Calculations on the reaction H2* + Br* → HBr* + H* on Al-terminated D023-ZrAl3(110) with RPBE//rev-vdW-DF2 (remark: not checked against measurements) yield a reaction energy (each species adsorbed separately) of 1.44 eV. Calculations on rock salt GaN with Mg on 6.25% of the cation sites and Mo on 2.08% of the cation sites (stress-free, one quasi-random Ga44Mg3MoN48 cell) with GGA-PBEsol (remark: not checked against measurements) yield a lattice constant a of 4.234 Å. With r²SCAN, we obtain for Sn at the coincidence interface of Mo(110) with N-terminated TiN(111) (substituting on the most open Mo site, one solute atom per 0.98 nm², matched at 14:13 surface cells, rotated by 0.8°, TiN strained by 0.2% and -2.7%) (remark: not checked against measurements; an idealized interface, with no sites tried inside the TiN) a segregation energy from a substitutional site in bulk Mo (negative if bound) of -0.35 eV. Calculations on RuF5 adsorbed on an aluminum-terminated RuAl(100) slab precovered with 11.2 fluorine atoms per nm² (1.07 nm² cell) with rev-vdW-DF2 (remark: this method missed its lab check on clean surfaces; the surface itself rearranges; the layer rearranges into a higher form than its reference, and a lower one may exist) yield an adsorption energy (negative if bound) of -5.14 eV. Calculations on the band of the rock of BH2 bonded to two Si (mixed with the twist of BH2 bonded to two Si; one mode per cell) at the reacting site after the step B2H6(g) → BH3* + BH3(g) (at the two atoms of one dimer (bare Si and bare Si)) on (001)-oriented Si0.25Ge0.75 (2×1 surface, H-capped apart from the active site) (2.5 nm² cell) with r²SCAN+rVV10 (remark: not checked against measurements; the product may have lower forms) yield an infrared intensity (per cell, field normal to the surface) of 0.0 km/mol. Calculations on a wurtzite AlN(0001) film sandwiched between two Pt(111) electrodes under short-circuit boundary conditions (8 cation planes thick, fcc Pt strained to fit the film, abrupt single-domain model, with 1/3 N added for each outermost cation at its top interface, polarized away from the top interface, at the interface that the polarization points away from) with r²SCAN+rVV10 (remark: not checked against measurements; an electrode reconstructed) yield an areal density of N-N bonds of 4.0 per nm², a shortest length of N-N bonds of 1.41 Å and a mean length of N-N bonds of 1.41 Å. Calculations on an O atom (in C5H7O2; bonded to C, and to Y of the surface; accepting an H bond from O) of reacted acetylacetone (enol) (split into C5H7O2 (on Y) and H (on O)) on bixbyite (Ia-3) Y2O3 with a hydroxylated (111) face carrying bridging OH at an areal density of 3.1 nm⁻² (coverage 0.52 per nm²) with r²SCAN ΔSCF on r²SCAN+rVV10 geometries (remark: its lab check passed, but had no case like this; other products may be lower) yield a core-level O 1s binding energy (from the vacuum level of the adsorbate-free surface, calibrated to one measured line) of 535.73 eV, a core-level O 1s binding-energy shift (relative to the substrate's own line) of 2.84 eV, an initial-state part of the O 1s shift (relative to the substrate's own line) of 1.98 eV and a final-state (screening) part of the O 1s shift (relative to the substrate's own line) of 0.86 eV. With TASK on r²SCAN geometries, we obtain for W-doped Zn2SnO4 (P4122) with 3.12% of the Zn sites substituted (7.7×10²⁰ cm⁻³) (periodic array of neutral dopants, site beside 6 O, at the undoped r2SCAN lattice, site symmetry 2, no spin-orbit coupling) (remark: the same calculation in HSE06 missed its lab check) a Fermi level above the valence band edge of 3.755 eV, a rise of the absorption edge of 0.852 eV, an optical effective mass of the electrons of 0.423 m_e and a unscreened plasma energy of 1.59 eV. Calculations on one Ne atom in amorphous phase of Zr2Al2O7 (at one cell's lowest site, centred 2.55 Å from the nearest atom of the undisturbed glass, closest contact Ne to O 2.61 Å) with PBE0-D3(BJ) on r²SCAN+rVV10 geometries (remark: not checked against measurements; a learned potential made the glass) yield a solution energy (from the free gas, negative if bound) of 0.42 eV. With r²SCAN, we obtain for an O atom (bonded to 2 In and 2 Zn; to 2 In and 1 Zn without the defect; 3.90 Å from the defect) at an O vacancy holding two H (charge 0; as two H on metals; the missing O was bonded to 2 In and 1 Zn; nearest metals Zn at 1.8 Å, In at 1.9 Å, In at 2.4 Å, In at 3.1 Å and Zn at 3.6 Å) in In-Zn-O in the amorphous phase (In:Zn at. ratio 1:2) (remark: such values missed their lab check; a learned potential made the glass) a quadrupole coupling C_Q of ¹⁷O of 2.86 MHz and a field-gradient asymmetry η of 0.82. With r²SCAN, we obtain for an In atom (bonded to 6 O at 2.15 to 2.23 Å) in In-Zn-O in the amorphous phase (In:Zn at. ratio 2:1) (defect-free, quenched sample 5) (remark: such values missed their lab check, which had only other elements; a learned potential made the glass; the sign means little, as η is near 1) a quadrupole coupling C_Q of ¹¹⁵In of -138 MHz and a field-gradient asymmetry η of 0.92. Calculations on the aqueous cleavage of the Si-Si bond of SiF3-SiH2BH3⁻ (a cluster model of boron-doped silicon) by F⁻ (3 further explicit waters, etchant at 1 mol/L, associative path) with PBE0-D3(BJ)/SMD//B3LYP-D4 (remark: this method missed its lab check; no saddle was found, so a constrained structure stands in for it; in ωB97M-V/SMD it lies below a neighboring minimum, so is no barrier from that side; continuum solvation is poor at so high a charge) yield a Gibbs energy of the first transition state relative to the separated reactants (Si-F forms, 25 °C) of 40.8 kJ/mol. Calculations on a Be_Ga center in GaAl3P4 (P-43m, No. 215) (an ordered alloy) with r²SCAN with HSE06 band edges (remark: this method missed its lab check) yield a highest stable charge of 0.00 e and a lowest stable charge of -1 e. With optB88-vdW//rev-vdW-DF2, we obtain for the reaction AlH(CH3)2* → Al(CH3)2* + H* on Al-terminated θ-CuAl2(001) precovered with 2.2 Me-amd per nm² (1.83 nm² cell, Me-amd: N,N'-dimethylacetamidinate) (remark: the same calculation in rev-vdW-DF2 missed its lab check on clean surfaces' barriers; the layer has a lower arrangement that the search missed) an activation barrier from the adsorbed reactant of 0.56 eV, a reverse activation barrier from the separately adsorbed products of 0.15 eV and an energy of the transition state relative to the gas-phase reactant of -1.59 eV. Calculations on an As_i center in Mg3CdTe4 (P-43m, No. 215) (an ordered alloy) with r²SCAN+rVV10 (remark: the spin is unsure; a lower state may be missing) yield a unpaired electrons (charge +1) of 0.0, a unpaired electrons (charge 0) of 1, a unpaired electrons (charge -1) of 0.0 and a local moment on the As atom (charge 0, in its PAW sphere) of 0.24 μB. With one-shot HSE06 on r²SCAN+rVV10 orbitals and geometries, we obtain for a slab model of the orthorhombic Pbcn HfO2 (011) surface (free-standing, 8 cation layers) (indexed on a 4.9 × 5.7 × 5.2 Å cell, with 3 H2O taken up on each face per 38 Å² cell) (remark: not checked against measurements; sensitive to the arrangement of H; the k-mesh can miss a band edge) an electron affinity (from the bulk band edge, mean of both faces) of 0.85 eV. With HSE, we obtain for the As_N-Mn_Ga associate in wurtzite gallium(III) nitride (P6_3mc, No. 186) (charge 0, spin 2, about C3v symmetry, nucleus: Ga with 3 N at 1.93 to 1.94 Å and 1 As at 2.30 Å, 3.86 Å from the atom with the most spin, mean of 3 alike) (remark: the isotropic part lacks core polarization) an isotropic ⁶⁹Ga hyperfine coupling a of 9.57 MHz and an axial ⁶⁹Ga hyperfine coupling b (A∥ = a + 2b) of 0.80 MHz. Calculations on N on C's site near the interface of SiO2 on the polar faces of 4H-SiC (1.5 Å into the 4H-SiC from interface 1, the Si face, (0001), of 4H-SiC against SiO2, at a site bonded to 4 Si) with HISS (remark: one site in one model; shallow levels aren't counted) yield a stable charge with the Fermi level at the VBM of 4H-SiC of 1 e and a stable charge with the Fermi level at the CBM of 4H-SiC of 0.00 e. Calculations on an N atom (in C16H41HfN4; bonded to 2 C and Hf; N-C 1.45 to 1.46 Å, N-Hf 2.03 Å; one of 2 alike) of reacted Hf(NEt2)4 (turned into C16H41HfN4 (with H from the slab, on O)) on α-cristobalite SiO2(101) with 4.9 single silanols per nm² (coverage 0.61 per nm²) with PBEsol ΔSCF on r²SCAN+rVV10 geometries (remark: not checked against measurements; other products may be lower) yield a core-level N 1s binding-energy shift (relative to N bonded to 2 C and Hf in gaseous Hf(NEt2)4) of -0.19 eV. Calculations on aqueous [TeOF4]²⁻ (square pyramidal, singlet) with B3LYP-D4/C-PCM with no outer waters yield a highest harmonic wavenumber of 759 cm-1. Calculations on an F atom (in F2Si; bonded to Si; one of 2 alike) of reacted SiF2 (turned into ClF2Si (with Cl from the slab, on Si)) on Si(100)-(2×1) with the dangling bond of every dimer atom saturated by one Cl (coverage 0.85 per nm²) with r²SCAN on r²SCAN+rVV10 geometries (remark: other products may be lower) yield a Bader charge of F (ground state) of -0.84 e, a Bader charge of F (with the core hole, counting its charge) of -0.03 e and an adsorbate's gain of Bader electrons with the core hole (which overstates the charge transfer) of 0.56. Calculations on the ligand-exchange pathway from RuHF4 + BH3 to RuH2F3 + BH2F in the gas phase with transition-state theory with Eckart tunneling on r²SCAN-D4//ωB97X-D3(BJ) (ωB97X-V for some structures) (remark: not checked against measurements; in ωB97M-V at 300 °C it's limited by collisions, so only an upper bound; a lower saddle may exist; needs a change of spin, so may be far slower; overstated, as the saddle lies below the reactants; a path in another spin may be far faster) yield a log10 of the rate constant in cm³ molecule⁻¹ s⁻¹ (100 °C, quartet path, high-pressure limit) of -9.4, a log10 of the rate constant in cm³ molecule⁻¹ s⁻¹ (200 °C, quartet path, high-pressure limit) of -9.8, a log10 of the rate constant in cm³ molecule⁻¹ s⁻¹ (300 °C, quartet path, high-pressure limit) of -10.1 and a log10 of the rate constant in cm³ molecule⁻¹ s⁻¹ (400 °C, quartet path, high-pressure limit) of -10.4. With r²SCAN ΔSCF, we obtain for the As_Si-C_Si associate in 4H-silicon carbide (P6_3mc, No. 186) (4H polytype, charge +1, on the Si site with 4 C at 1.88 to 1.89 Å, atom: As with 4 C at 1.92 to 1.98 Å, part of the defect) (remark: such values missed their lab check) a core-level As 3d binding-energy shift (relative to As on Si's site at charge +1) of -0.05 eV, an initial-state part of the As 3d shift (relative to As on Si's site at charge +1) of -0.03 eV and a final-state (screening) part of the As 3d shift (relative to As on Si's site at charge +1) of -0.02 eV. With LAK on r²SCAN geometries, we obtain for a Zn atom (bonded to 4 O; 2.82 Å from the defect) at an O vacancy holding two H (charge 0; as two H on metals; the missing O was bonded to 2 Ga and 1 Zn; nearest metals Zn at 1.7 Å, Ga at 1.9 Å, Ga at 2.1 Å, Ga at 3.1 Å and Zn at 3.3 Å) in amorphous indium gallium zinc oxide with an atomic ratio of In:Ga:Zn = 1:2:1 (remark: such values missed their lab check; a learned potential made the glass) a quadrupole coupling C_Q of ⁶⁷Zn of 19.4 MHz. Calculations on a Ru_i center in MgZnO2 (Pmc2_1, No. 26) (an ordered alloy) with DD-RSH-CAM (remark: a lower state may be missing; a charge may not be stable; this method missed its lab check) yield a highest stable charge of 5 e. Calculations on the reaction CH3OH* → CH3* + OH* on Ru(0001) precovered with 1.3 dmbd per nm² (1.59 nm² cell, dmbd: 2,3-dimethylbutadiene) with r²SCAN+rVV10//rev-vdW-DF2 (remark: the same calculation in rev-vdW-DF2 missed its lab check on clean surfaces' barriers; only an estimate, as no saddle converged; the clean surface's cell may differ in width) yield an energy of the transition state less that on the clean surface, both relative to the gas of -0.46 eV. With ωB97M-V/SMD//B3LYP-D4, we obtain for the Si(NH2)3-NH2 + HF reaction in water (Si–N bond breaking, silicon nitride cluster model) (no further explicit waters, etchant at 1 mol/L, associative path) (remark: this method missed its lab check) an electronic energy of the reactant complex relative to the separated reactants of -52.5 kJ/mol, an electronic energy of the first transition state relative to the separated reactants (Si-F forms and H transfer) of -32.7 kJ/mol, an electronic energy of the intermediate relative to the separated reactants (adduct) of -116.5 kJ/mol, an electronic energy of the second transition state relative to the separated reactants (Si-N breaks) of -90.8 kJ/mol and an electronic energy of the product complex relative to the separated reactants of -104.1 kJ/mol. With transition-state theory with Eckart tunneling on r²SCAN-D4//ωB97X-D3(BJ), we obtain for the protolytic cleavage of a ligand from RuCl4 by HN(CH3)2 yielding Ru(N(CH3)2)Cl3 and HCl in the gas phase (remark: the same calculation in ωB97M-V missed its lab check on rates; a ground state's spin is unsure) a log10 of the rate constant in cm³ molecule⁻¹ s⁻¹ (100 °C, high-pressure limit) of -15.6, a log10 of the rate constant in cm³ molecule⁻¹ s⁻¹ (200 °C, high-pressure limit) of -15.2, a log10 of the rate constant in cm³ molecule⁻¹ s⁻¹ (300 °C, high-pressure limit) of -15.0 and a log10 of the rate constant in cm³ molecule⁻¹ s⁻¹ (400 °C, high-pressure limit) of -14.7. With PBEsol on r²SCAN geometries, we obtain for Zr diffusing by the vacancy mechanism in niobium mononitride (P-6m2, No. 187) (on Nb's site, paired with a vacancy of Nb) (remark: not checked against measurements) a solute-vacancy binding energy (positive if they attract) of 0.35 eV. With r²SCAN, we obtain for a regular O atom near the interface of amorphous SiO2 on rutile SnO2(101) (1.9 Å into the amorphous SiO2 from interface 1, total charge +1, reaction: O-H → H on another O, sought towards the channel's middle) (remark: one path at one site in one model; a route with other bond changes is lower; not checked against measurements) a forward barrier of 1.08 eV and a reverse barrier of 0.32 eV. With r²SCAN on r²SCAN+rVV10 geometries, we obtain for a free-standing (111) film of 5 cation layers cut from polar orthorhombic (Pca21) ZrO2 (polar axis c, with 1 × (3 O replaced by 2 N) on each face per 46 Å² cell) (remark: not checked against measurements) a vacuum level at the polarization's positive face minus that at its negative face of -1.06 eV. With HSE06-D3(BJ)//r²SCAN+rVV10, we obtain for the reaction N-H* + N-ZnEt* → (N)2Zn* + C2H6 (later ligand exchange; following N-H* + ZnEt2 → N-ZnEt* + C2H6; the grafted Zn is bonded to one N and one NH2 of the surface) on β-Si3N4(0001) with 6.0 NH2 and 6.0 NH per nm² (1.50 nm² cell) a theoretical gap of the thin slab with its surface states (before the step) of 4.22 eV, a highest occupied level of the slab (before the step, relative to vacuum) of -5.04 eV, a lowest unoccupied level of the slab (before the step, relative to vacuum) of -0.83 eV and a theoretical gap of the thin slab with its surface states (at the transition state) of 3.90 eV.